PdPt3Zn in P21/m was studied in r2SCAN, where its DOS(E_F) equals 1.12 per eV per atom.
Within r2SCAN, InPd3 in Pmmn, No. 59 is found to have a DOS(E_F) of 0.33 per eV per atom.
Within r2SCAN, AuPt2Sr2 in C2/c, No. 15 is found to have a DOS(E_F) of 0.27 per eV per atom.
FeLa2BaN4 in Cmcm, No. 63 was studied in r2SCAN, where its DOS(E_F) equals 0.082 per eV per atom.